Task: estimate the r2SCAN result for B1 lanthanum monoselenide.
Answer: D(E) averaged from about 0.2 eV below to about 0.2 eV above E_F 0.600 states/eV per atom, mean Fermi speed 6.925 10⁵ m/s, Drude plasma energy ħω_p averaged over directions 5.480 eV and directionally averaged resistivity–mean free path product 12.06 10⁻¹⁶ Ω m²

Q: What does PBE give for B2 ZrRu (#221)?
A: The D(E) averaged from about 0.2 eV below to about 0.2 eV above E_F is 0.299 states/eV per atom, the Drude plasma energy ħω_p averaged over directions is 4.973 eV and the directionally averaged resistivity–mean free path product is 15.62 10⁻¹⁶ Ω m².

Task: estimate the r2SCAN result for Li3Zn2 (#166).
Answer: D(E) averaged from about 0.2 eV below to about 0.2 eV above E_F 0.322 states/eV per atom

Q: What does LDA give for BaSi4 (#139) (lattice parameters set to BaAl4 values) (remark: doubtful)?
A: The D(E) averaged from about 0.2 eV below to about 0.2 eV above E_F is 0.373 states/eV per atom.

Q: What does LDA give for MoGe (#187)?
A: The D(E) averaged from about 0.2 eV below to about 0.2 eV above E_F is 0.370 states/eV per atom and the mean Fermi speed is 4.331 10⁵ m/s.

Q: What does PW91 give for TiWC (#160)?
A: The D(E) averaged from about 0.2 eV below to about 0.2 eV above E_F is 0.710 states/eV per atom and the mean Fermi speed is 2.582 10⁵ m/s.

Q: What does r2SCAN give for NiAs-type PtSb (P63/mmc)?
A: The D(E) averaged from about 0.2 eV below to about 0.2 eV above E_F is 0.429 states/eV per atom, the mean Fermi speed is 8.105 10⁵ m/s, the G_Hill is 34.48 GPa, the VRH Young's modulus is 95.46 GPa, the elastic stiffness constant C11 is 180.5 GPa and the elastic stiffness constant C12 is 116.6 GPa.

Task: estimate the PBEsol result for AlB2-type lutetium diboride.
Answer: D(E) averaged from about 0.2 eV below to about 0.2 eV above E_F 0.288 states/eV per atom, mean Fermi speed 6.911 10⁵ m/s, Drude plasma energy ħω_p averaged over directions 5.909 eV, intraband plasma energy for polarisation parallel to the basal plane 6.018 eV, free-carrier plasma energy in the c direction 5.685 eV and directionally averaged resistivity–mean free path product 10.00 10⁻¹⁶ Ω m²